| Compound | System | Theory | Remark | Result |
|---|---|---|---|---|
| In–O bond rupture by aqueous HF attack on indium silicate modeled as the [In(OH)3–OSi(OH)3]⁻ cluster | 3 additional explicit water molecules, 1 M etchant, pathway in which the metal first binds the incoming group | LC-ωPBE-D3(BJ)/SMD//B3LYP-D4 | this method missed its lab check; the change with temperature is unreliable; the metal has fewer neighbors than in many solids, so may react far more easily than its film; the metal may hold too few waters; ωB97M-V's barriers on metals are below measured ones; forms with a further bridge, which can be much lower, were left out | log10 of the pseudo-first-order Eyring rate constant per bond in s⁻¹ at 80 °C and 1 mol/L etchant 9.0 |
| B–O bond breaking by HF2⁻(aq) in the B(OH)2-OSi(OH)3 cluster model of borosilicate glass | 1 further explicit water, etchant at 1 mol/L, associative path | PBE0-D3(BJ)/SMD//B3LYP-D4 | this method missed its lab check; the change with temperature is unreliable; with so few waters the barrier may be far off | log10 of the pseudo-first-order Eyring rate constant per bond in s⁻¹ at 80 °C and 1 mol/L etchant 4.2 |
| aqueous cleavage of the Si-O bond of Si(OH)3-OAs(OH)2 (a cluster model of arsenic-doped oxide) by HO2⁻ (keeping its O-O bond) | 3 additional explicit water molecules, 1 M etchant, associative mechanism | PBE0-D3(BJ)/SMD//B3LYP-D4 | this method missed its lab check; the change with temperature is unreliable | log10 of the pseudo-first-order Eyring rate constant per bond in s⁻¹ at 80 °C and 1 mol/L etchant 5.4 |
| peracetic acid (PAA) oxidation of the Si–Si bond of the Si model cluster Si(OH)3–Si(SiH3)3 in aqueous solution | 3 extra explicit H2O, [etchant] = 1 M, multistep oxidation pathway | ωB97M-V/C-PCM//B3LYP-D4 | this method missed its lab check; the change with temperature is unreliable | log10 of the pseudo-first-order Eyring rate constant per bond in s⁻¹ at 80 °C and 1 mol/L etchant -0.7 |
| aqueous cleavage of the Si-P bond of SiF3-PH2 (a cluster model of phosphorus-doped silicon) by F⁻ | 3 additional explicit water molecules, 1 M etchant, associative mechanism | DLPNO-CCSD(T)/CBS//B3LYP-D4 plus ωB97M-V/SMD solvation | this method missed its lab check; the change with temperature is unreliable | log10 of the pseudo-first-order Eyring rate constant per bond in s⁻¹ at 80 °C and 1 mol/L etchant 1.7 |
| oxidation of the Ge-Ge bond in the Ge(OH)3-GeH3 cluster (a model for germanium) by H2O2 in the presence of F⁻ in aqueous medium | microsolvated by 3 additional waters, 1 M etchant with its components preassociated, oxidation via a stepwise route | PBE0-D3(BJ)/SMD//B3LYP-D4 | this method missed its lab check; the change with temperature is unreliable; ωB97M-V's barriers for Ge and SiGe are far above those from measured etch rates | log10 of the Eyring rate constant per bond (s⁻¹) at 80 °C and 1 M preassociated etchant -3.4 |
| the aqueous cleavage of the Ge-H bond of GeF3-H by F⁻ | 3 further explicit waters, etchant at 1 mol/L, associative path | LC-ωPBE-D3(BJ)/SMD//B3LYP-D4 | this method missed its lab check; ωB97M-V's barriers for Ge and SiGe are far above those from measured etch rates | log10 of the pseudo-first-order Eyring rate constant per bond in s⁻¹ at 25 °C and 1 mol/L etchant -4.1 |
| the aqueous cleavage of the Sn-O bond of Sn(OH)3-OSn(OH)3 (a cluster model of SnO2) by H2PO4⁻ | 3 further explicit waters, etchant at 1 mol/L, a path on which the metal first binds the new group | LC-ωPBE-D3(BJ)/SMD//B3LYP-D4 | this method missed its lab check; the change with temperature is unreliable; rough, as its top isn't a saddle; the metal has fewer neighbors than in many solids, so may react far more easily than its film; the metal may hold too few waters; ωB97M-V's barriers on metals are below measured ones; forms with a further bridge, which can be much lower, were left out | log10 of the pseudo-first-order Eyring rate constant per bond in s⁻¹ at 80 °C and 1 mol/L etchant 6.8; log10 of the pseudo-first-order Eyring rate constant per bond in s⁻¹ at 160 °C and 1 mol/L etchant 8.0 |
| the aqueous oxidation of the Si-Ge bond of Si(OH)2F-GeH3 (a cluster model of SiGe) by peracetic acid | 3 further explicit waters, etchant at 1 mol/L, multistep oxidation | ωB97M-V/C-PCM//B3LYP-D4 | this method missed its lab check; the change with temperature is unreliable; ωB97M-V's barriers for Ge and SiGe are far above those from measured etch rates | log10 of the pseudo-first-order Eyring rate constant per bond in s⁻¹ at 80 °C and 1 mol/L etchant 0.5 |
| H3PO4-mediated hydrolytic scission of the Si–O bond in aqueous Si(OH)3-OGa(OH)2(H2O) (a molecular model of gallium silicate) | 3 additional explicit water molecules, 1 M etchant, associative mechanism | LC-ωPBE-D3(BJ)/SMD//B3LYP-D4 | this method missed its lab check; the change with temperature is unreliable; B3LYP-D4 and ωB97M-V disagree, so the saddle may be misplaced; the metal has fewer neighbors than in many solids, so may react far more easily than its film; the metal may hold too few waters; forms with a further bridge, which can be much lower, were left out | log10 of the pseudo-first-order Eyring rate constant per bond in s⁻¹ at 80 °C and 1 mol/L etchant 2.0; log10 of the pseudo-first-order Eyring rate constant per bond in s⁻¹ at 160 °C and 1 mol/L etchant 2.8 |
| the aqueous cleavage of the Si-N bond of SiF3-N(SiH3)2 (a cluster model of silicon nitride) by acid hydrolysis with H3O⁺ | 2 further explicit waters, etchant at 1 mol/L, associative path | DLPNO-CCSD(T)/CBS//B3LYP-D4 plus ωB97M-V/SMD solvation | this method missed its lab check; the change with temperature is unreliable; ωB97M-V's Si-N barriers are far below those from measured etch rates | log10 of the pseudo-first-order Eyring rate constant per bond in s⁻¹ at 80 °C and 1 mol/L etchant -1.1; log10 of the pseudo-first-order Eyring rate constant per bond in s⁻¹ at 160 °C and 1 mol/L etchant -0.4 |
| aqueous-phase scission of the Si–Si bond in SiH3-SiH3 (a molecular model of silicon) by HF | 1 additional explicit water molecule(s), etchant 1 mol/L, direct mechanism without adduct | DLPNO-CCSD(T)/CBS//B3LYP-D4 plus ωB97M-V/SMD solvation | this method missed its lab check; the change with temperature is unreliable; a structure keeps a stray imaginary mode | log10 of the pseudo-first-order Eyring rate constant per bond in s⁻¹ at 80 °C and 1 mol/L etchant -11.8 |
| aqueous cleavage of the Ge-Ge bond of Ge(OH)-Ge at a corner of a ten-atom cage cut from germanium and capped with H, as on a (111) face (a cluster model of germanium) by F⁻ | 3 additional explicit water molecules, 1 M etchant, direct pathway without adduct formation | r²SCAN-D4/SMD//B3LYP-D4 | this method missed its lab check; the change with temperature is unreliable; ωB97M-V's barriers for Ge and SiGe are far above those from measured etch rates | log10 of the pseudo-first-order Eyring rate constant per bond in s⁻¹ at 80 °C and 1 mol/L etchant -6.8 |
| the aqueous oxidation of the Ge-Si bond of Ge(SiH3)3-SiH3 (a cluster model of SiGe) by H2O2 with F⁻ | 3 further explicit waters, etchant at 1 mol/L, its parts already together, multistep oxidation | LC-ωPBE-D3(BJ)/SMD//B3LYP-D4 | this method missed its lab check; the change with temperature is unreliable; ωB97M-V's barriers for Ge and SiGe are far above those from measured etch rates | log10 of the Eyring rate constant per bond (s⁻¹) at 80 °C and 1 M preassociated etchant -6.8 |
| the aqueous cleavage of the Si-As bond of SiH2(OH)-AsH2 (a cluster model of arsenic-doped silicon) by water (helped by NH3) | 3 further explicit waters, etchant at 1 mol/L, associative path | LC-ωPBE-D3(BJ)/SMD//B3LYP-D4 | this method missed its lab check; the change with temperature is unreliable | log10 of the pseudo-first-order Eyring rate constant per bond in s⁻¹ at 80 °C and 1 mol/L etchant 4.4 |
| the aqueous cleavage of the Ge-Si bond of Ge(OH)-Si at a corner of a ten-atom cage cut from silicon and capped with H, as on a (111) face, with Si elsewhere (a cluster model of SiGe) by F⁻ | 3 further explicit waters, etchant at 1 mol/L, direct path with no adduct | LC-ωPBE-D3(BJ)/SMD//B3LYP-D4 | this method missed its lab check; the change with temperature is unreliable; ωB97M-V's barriers for Ge and SiGe are far above those from measured etch rates | log10 of the pseudo-first-order Eyring rate constant per bond in s⁻¹ at 80 °C and 1 mol/L etchant -13.5 |
| aqueous-phase silicon–oxygen bond scission by H3PO4 in silicon oxynitride modeled as the Si(OH)3-OSi(NH2)3 cluster | 3 additional explicit water molecules, 1 M etchant, associative mechanism | LC-ωPBE-D3(BJ)/SMD//B3LYP-D4 | this method missed its lab check; the change with temperature is unreliable | log10 of the pseudo-first-order Eyring rate constant per bond in s⁻¹ at 80 °C and 1 mol/L etchant 3.5; log10 of the pseudo-first-order Eyring rate constant per bond in s⁻¹ at 160 °C and 1 mol/L etchant 4.8 |
| aqueous cleavage of the Si-N bond of SiCl(OH)2-NHSiH3 (a cluster model of nitride with leftover Cl) by F⁻ | 3 additional explicit water molecules, 1 M etchant, associative mechanism | r²SCAN-D4/SMD//B3LYP-D4 | this method missed its lab check; the change with temperature is unreliable; ωB97M-V's Si-N barriers are far below those from measured etch rates | log10 of the pseudo-first-order Eyring rate constant per bond in s⁻¹ at 80 °C and 1 mol/L etchant 3.4 |
| hydrolytic Hf–N bond scission by H2O in aqueous solution (oxidised hafnium nitride surface modelled as a Hf(OH)3-NH2 cluster) | neat H₂O, hydrolytic route, 3 added explicit H₂O | PBE0-D3(BJ)/SMD//B3LYP-D4 | this method missed its lab check; the change with temperature is unreliable; the metal has fewer neighbors than in many solids, so may react far more easily than its film; the metal may hold too few waters; ωB97M-V's barriers on metals are below measured ones | log10(k_Eyring/s⁻¹) per bond at 80 °C in pure water 4.9; log10(k_Eyring/s⁻¹) per bond at 160 °C in pure water 6.3 |
| Al–N bond cleavage in AlCl2(H2O)-NHAl(OH)2(H2O) (a cluster model of AlN) by OH⁻ in aqueous solution | reactants plus 3 explicit H2O, etchant conc. 1 M, hydrolysis route | LC-ωPBE-D3(BJ)/SMD//B3LYP-D4 | this method missed its lab check; the change with temperature is unreliable; the metal has fewer neighbors than in many solids, so may react far more easily than its film; the metal may hold too few waters; ωB97M-V's barriers on metals are below measured ones; forms with a further bridge, which can be much lower, were left out | log10 of the pseudo-first-order Eyring rate constant per bond in s⁻¹ at 80 °C and 1 mol/L etchant 7.1 |
| Si–N bond cleavage by aqueous HF2⁻ in the silicon nitride cluster model Si(NH2)2(OH)-NHSiH3 | 1 further explicit water, etchant at 1 mol/L, associative path | ωB97M-V/C-PCM//B3LYP-D4 | this method missed its lab check; the change with temperature is unreliable; probably overstates the barrier, as another protonated group would leave first; with so few waters the barrier may be far off; ωB97M-V's Si-N barriers are far below those from measured etch rates | log10 of the pseudo-first-order Eyring rate constant per bond in s⁻¹ at 80 °C and 1 mol/L etchant 1.2 |
| Ga–N bond cleavage in GaCl2(H2O)-NHGa(OH)2(H2O) (a cluster model of GaN) by OH⁻ in aqueous solution | reactants plus 3 explicit H2O, etchant conc. 1 M, hydrolysis route | LC-ωPBE-D3(BJ)/SMD//B3LYP-D4 | this method missed its lab check; the change with temperature is unreliable; the metal has fewer neighbors than in many solids, so may react far more easily than its film; the metal may hold too few waters; ωB97M-V's barriers on metals are below measured ones; forms with a further bridge, which can be much lower, were left out | log10 of the pseudo-first-order Eyring rate constant per bond in s⁻¹ at 80 °C and 1 mol/L etchant 3.2 |
| Si–N bond cleavage by aqueous OH⁻ in the silicon nitride cluster model Si(NH2)3-NH2 | no extra explicit H2O, [etchant] = 1 M, associative mechanism | DLPNO-CCSD(T)/CBS//B3LYP-D4 plus ωB97M-V/SMD solvation | this method missed its lab check; the change with temperature is unreliable; with so few waters the barrier may be far off; ωB97M-V's Si-N barriers are far below those from measured etch rates | log10 of the pseudo-first-order Eyring rate constant per bond in s⁻¹ at 80 °C and 1 mol/L etchant 0.7 |
| the aqueous cleavage of the Sn-O bond of SnF3-OSi(OH)3 (a cluster model of a silicate of Sn) by water | 3 further explicit waters, in pure water, hydrolysis | r²SCAN-D4/SMD//B3LYP-D4 | this method missed its lab check; the change with temperature is unreliable; the metal has fewer neighbors than in many solids, so may react far more easily than its film; the metal may hold too few waters; ωB97M-V's barriers on metals are below measured ones; forms with a further bridge, which can be much lower, were left out | log10(k_Eyring/s⁻¹) per bond at 80 °C in pure water 3.6; log10(k_Eyring/s⁻¹) per bond at 160 °C in pure water 5.3 |
| Nb–N bond scission by HF(aq) in the NbO(OH)2-NHNbO(OH)2 cluster model of an oxidized Nb nitride surface | 3 additional explicit water molecules, 1 M etchant, pathway in which the metal first binds the incoming group | ωB97M-V/C-PCM//B3LYP-D4 | this method missed its lab check; the change with temperature is unreliable; the metal has fewer neighbors than in many solids, so may react far more easily than its film; the metal may hold too few waters; ωB97M-V's barriers on metals are below measured ones; forms with a further bridge, which can be much lower, were left out | log10 of the pseudo-first-order Eyring rate constant per bond in s⁻¹ at 80 °C and 1 mol/L etchant 9.0 |
| B-O bond breaking in the BSG model anion [B(OH)3-OSiH3]⁻ by HF in aqueous solution | dissociative route in 1 M etchant with 3 extra explicit solvent waters | DLPNO-CCSD(T)/CBS//B3LYP-D4 plus ωB97M-V/SMD solvation | this method missed its lab check; the change with temperature is unreliable | log10 of the pseudo-first-order Eyring rate constant per bond in s⁻¹ at 80 °C and 1 mol/L etchant 7.5 |
| aqueous oxidation of an edge Si(OH)F-Si linkage in an H-terminated 10-atom Si cluster that represents the (100) surface, by peracetic acid in the presence of HF | microsolvated by 3 additional waters, 1 M etchant with its components preassociated, oxidation via a stepwise route | LC-ωPBE-D3(BJ)/SMD//B3LYP-D4 | this method missed its lab check; the change with temperature is unreliable | log10 of the Eyring rate constant per bond (s⁻¹) at 80 °C and 1 M preassociated etchant 0.0 |
| aqueous-phase F⁻ plus NH4⁺ step cleaving the Ge-Ge bond of Ge(GeH3)3-GeH3 (cluster representation of germanium) | explicit solvation by 3 extra waters, 1 molar etchant in preassociated form, direct channel, not via an adduct | r²SCAN-D4/SMD//B3LYP-D4 | this method missed its lab check; the change with temperature is unreliable; ωB97M-V's barriers for Ge and SiGe are far above those from measured etch rates | log10 of the Eyring rate constant per bond (s⁻¹) at 80 °C and 1 M preassociated etchant -12.8 |
| Ge–H bond of GeH(SiH3)2–H, a SiGe cluster model, cleaved by HF2⁻ with NH4⁺ in water | explicit solvation by 3 extra waters, 1 molar etchant in preassociated form, direct channel, not via an adduct | PBE0-D3(BJ)/SMD//B3LYP-D4 | this method missed its lab check; the change with temperature is unreliable; ωB97M-V's barriers for Ge and SiGe are far above those from measured etch rates | log10 of the Eyring rate constant per bond (s⁻¹) at 80 °C and 1 M preassociated etchant -8.1 |
| aqueous oxidation of the Ge-Ge bond of GeH3-GeH3 (a cluster model of germanium) by H2O2 | oxidation in a single elementary step, 1 molar etchant, 3 more waters included explicitly | ωB97M-V/C-PCM//B3LYP-D4 | this method missed its lab check; ωB97M-V's barriers for Ge and SiGe are far above those from measured etch rates | log10 of the pseudo-first-order Eyring rate constant per bond in s⁻¹ at 25 °C and 1 mol/L etchant -17.7 |
| Br2-induced oxidation in water of the Zn–S linkage in a Zn(OH)(H2O)2–SH cluster representing ZnS | 3 extra explicit H2O, [etchant] = 1 M, multistep oxidation pathway | PBE0-D3(BJ)/SMD//B3LYP-D4 | this method missed its lab check; the change with temperature is unreliable; the metal has fewer neighbors than in many solids, so may react far more easily than its film; the metal may hold too few waters; ωB97M-V's barriers on metals are below measured ones | log10 of the pseudo-first-order Eyring rate constant per bond in s⁻¹ at 80 °C and 1 mol/L etchant 5.2 |
| neutral Al–P bond hydrolysis in AlCl2(H2O)–PH2 (AlP cluster model) in water | neat H₂O, hydrolytic route, 3 added explicit H₂O | DLPNO-CCSD(T)/CBS//B3LYP-D4 plus ωB97M-V/SMD solvation | this method missed its lab check; the change with temperature is unreliable; the metal has fewer neighbors than in many solids, so may react far more easily than its film; the metal may hold too few waters; ωB97M-V's barriers on metals are below measured ones | log10(k_Eyring/s⁻¹) per bond at 80 °C in pure water 6.4; log10(k_Eyring/s⁻¹) per bond at 160 °C in pure water 6.0 |